Simulation summary

Crystal; Space group; Case; Theory; Average nearest-neighbor distance around Ca (CN = 17) [Å]
orthorhombic ordered Sr0.5Ca0.5NiSnGe2; No. 38; superlattice period 1 + 1; DFT-r2SCAN; 3.409